crystal; space group; theory; band gap pressure coefficient [meV/GPa]; calculated volumetric deformation potential of the energy gap [eV]; calculated direct-gap volume deformation potential aV [eV]; B [GPa]
AgCoPdO4; Imma; r²SCAN+U; -3.7; 0.64; 0.18; 174